{"compound": "a free-standing (001) film of 6 cation layers cut from polar orthorhombic (Pca21) HfO2", "system": "polar axis c, 1×2 cell, with 1 × (O²⁻ added on the positive face and O²⁻ taken off on the negative face) per 52 Å² cell", "method": "r2SCAN+rVV10", "remark": "not checked against measurements", "percentage change from bulk in the separation of cation layers 1 and 2 (labelled from the positively polarised face) [%]": 1.3, "percentage change from bulk in the separation of cation layers 2 and 3 (labelled from the positively polarised face) [%]": -1.5, "percentage change from bulk in the separation of cation layers 3 and 4 (labelled from the positively polarised face) [%]": -1.0, "percentage change from bulk in the separation of cation layers 4 and 5 (labelled from the positively polarised face) [%]": 0.3, "percentage change from bulk in the separation of cation layers 5 and 6 (labelled from the positively polarised face) [%]": 7.1}
{"compound": "a free-standing (110) film of 12 cation layers cut from cubic (fluorite, Fm-3m) CeO2", "system": "bare", "method": "r2SCAN+rVV10", "remark": "this method missed its lab check", "bulk-referenced out-of-plane strain between cation planes 1 and 2 (labeled from the surface, two-face average) [%]": -13.4, "bulk-referenced out-of-plane strain between cation planes 2 and 3 (labeled from the surface, two-face average) [%]": 6.7, "bulk-referenced out-of-plane strain between cation planes 3 and 4 (labeled from the surface, two-face average) [%]": -2.8, "bulk-referenced out-of-plane strain between cation planes 4 and 5 (labeled from the surface, two-face average) [%]": 1.2, "bulk-referenced out-of-plane strain between cation planes 5 and 6 (labeled from the surface, two-face average) [%]": -0.7, "bulk-referenced out-of-plane strain between cation planes 6 and 7 (labeled from the surface, two-face average) [%]": 0.4}
{"compound": "unsupported 8-cation-layer (010) slab cleaved from ferroelectric o-Hf₀.₅Zr₀.₅O₂ (Pca21)", "system": "polar axis [001], Hf planes alternating with Zr planes, O → 2 F substitution at a coverage of 2 per 27 Å² on each surface", "method": "r2SCAN+rVV10", "remark": "not checked against measurements", "bulk-referenced out-of-plane strain between cation planes 1 and 2 (labeled from the surface, two-face average) [%]": 9.0, "bulk-referenced out-of-plane strain between cation planes 2 and 3 (labeled from the surface, two-face average) [%]": -1.4, "bulk-referenced out-of-plane strain between cation planes 3 and 4 (labeled from the surface, two-face average) [%]": 1.3, "bulk-referenced out-of-plane strain between cation planes 4 and 5 (labeled from the surface, two-face average) [%]": -0.2}
{"compound": "slab model of the tetragonal ZrO₂ (001) surface (P42/nmc, free-standing, 6 cation layers)", "system": "indices w.r.t. 3.6×3.6×5.2 Å cell, 2×1 in-plane repeat, clean", "method": "r2SCAN+rVV10", "remark": "this method missed its lab check", "bulk-referenced out-of-plane strain between cation planes 1 and 2 (labeled from the surface, two-face average) [%]": 1.7, "bulk-referenced out-of-plane strain between cation planes 2 and 3 (labeled from the surface, two-face average) [%]": 1.0, "bulk-referenced out-of-plane strain between cation planes 3 and 4 (labeled from the surface, two-face average) [%]": 0.7}
{"compound": "a free-standing (11-20) film of 10 cation layers cut from wurtzite (P63mc) ZnO", "system": "with 1 H2O taken up on each face per 29 Å² cell", "method": "r2SCAN+rVV10", "remark": "not checked against measurements", "bulk-referenced out-of-plane strain between cation planes 1 and 2 (labeled from the surface, two-face average) [%]": -9.9, "bulk-referenced out-of-plane strain between cation planes 2 and 3 (labeled from the surface, two-face average) [%]": 2.9, "bulk-referenced out-of-plane strain between cation planes 3 and 4 (labeled from the surface, two-face average) [%]": -1.4, "bulk-referenced out-of-plane strain between cation planes 4 and 5 (labeled from the surface, two-face average) [%]": 0.7, "bulk-referenced out-of-plane strain between cation planes 5 and 6 (labeled from the surface, two-face average) [%]": -0.7}
{"compound": "unsupported (100) thin film of β-phase (C2/m) Ga₂O₃ with a thickness of 6 cation layers", "system": "indexed with a = 12.2 Å, b = 3.0 Å, c = 5.8 Å, (2×1) slab, each surface with 2 adsorbed HCl per 35 Å²", "method": "r2SCAN+rVV10", "remark": "not checked against measurements", "bulk-referenced out-of-plane strain between cation planes 1 and 2 (labeled from the surface, two-face average) [%]": 0.3, "bulk-referenced out-of-plane strain between cation planes 2 and 3 (labeled from the surface, two-face average) [%]": 0.4, "bulk-referenced out-of-plane strain between cation planes 3 and 4 (labeled from the surface, two-face average) [%]": -0.2}
{"compound": "a free-standing (11-20) film of 10 cation layers cut from wurtzite (P63mc) GaN", "system": "with 1 HF taken up on each face per 29 Å² cell", "method": "r2SCAN+rVV10", "remark": "not checked against measurements", "bulk-referenced out-of-plane strain between cation planes 1 and 2 (labeled from the surface, two-face average) [%]": -7.2, "bulk-referenced out-of-plane strain between cation planes 2 and 3 (labeled from the surface, two-face average) [%]": 1.7, "bulk-referenced out-of-plane strain between cation planes 3 and 4 (labeled from the surface, two-face average) [%]": -0.6, "bulk-referenced out-of-plane strain between cation planes 4 and 5 (labeled from the surface, two-face average) [%]": 0.1, "bulk-referenced out-of-plane strain between cation planes 5 and 6 (labeled from the surface, two-face average) [%]": -0.1}
{"compound": "free-standing α-Al₂O₃(10-10) slab (corundum, R-3c) with 12 cation layers", "system": "hkl in the 4.8 × 4.8 × 13.0 Å cell setting, NH-for-O substitution at 3 per 62 Å² on each face", "method": "r2SCAN+rVV10", "remark": "not checked against measurements", "bulk-referenced out-of-plane strain between cation planes 1 and 2 (labeled from the surface, two-face average) [%]": -3.0, "bulk-referenced out-of-plane strain between cation planes 2 and 3 (labeled from the surface, two-face average) [%]": 7.8, "bulk-referenced out-of-plane strain between cation planes 3 and 4 (labeled from the surface, two-face average) [%]": -4.2, "bulk-referenced out-of-plane strain between cation planes 4 and 5 (labeled from the surface, two-face average) [%]": 2.5, "bulk-referenced out-of-plane strain between cation planes 5 and 6 (labeled from the surface, two-face average) [%]": -1.4, "bulk-referenced out-of-plane strain between cation planes 6 and 7 (labeled from the surface, two-face average) [%]": 1.0}
{"compound": "a free-standing (100) film of 8 cation layers cut from anatase (I41/amd) TiO2", "system": "2×1 cell, with 7 H2O taken up on each face per 72 Å² cell", "method": "r2SCAN+rVV10", "remark": "not checked against measurements", "bulk-referenced out-of-plane strain between cation planes 1 and 2 (labeled from the surface, two-face average) [%]": -2.6, "bulk-referenced out-of-plane strain between cation planes 2 and 3 (labeled from the surface, two-face average) [%]": 2.3, "bulk-referenced out-of-plane strain between cation planes 3 and 4 (labeled from the surface, two-face average) [%]": -1.3, "bulk-referenced out-of-plane strain between cation planes 4 and 5 (labeled from the surface, two-face average) [%]": 1.4}
{"compound": "a free-standing (101) film of 10 cation layers cut from rutile (P42/mnm) SnO2", "system": "bare", "method": "r2SCAN+rVV10", "remark": "this method missed its lab check", "bulk-referenced out-of-plane strain between cation planes 1 and 2 (labeled from the surface, two-face average) [%]": -1.7, "bulk-referenced out-of-plane strain between cation planes 2 and 3 (labeled from the surface, two-face average) [%]": 0.5, "bulk-referenced out-of-plane strain between cation planes 3 and 4 (labeled from the surface, two-face average) [%]": -0.1, "bulk-referenced out-of-plane strain between cation planes 4 and 5 (labeled from the surface, two-face average) [%]": 0.1, "bulk-referenced out-of-plane strain between cation planes 5 and 6 (labeled from the surface, two-face average) [%]": 0.0}